Simulation summary

## ordered YAs$_{0.5}$Sb$_{0.5}$, (11-20)-oriented film, approximately 8 Å thick, indexed in the unit cell of the ordered structure
hybrid DFT (HSE06) results
remark: doubtful
conduction band minimum below the vacuum level: 3.72 eV

## monoclinic HgS$_{3}$Te$_{2}$Zn$_{4}$ in #8, (010) slab, 6.1 Å thick film
hybrid DFT (HSE06) results
conduction band minimum below the vacuum level: 3.50 eV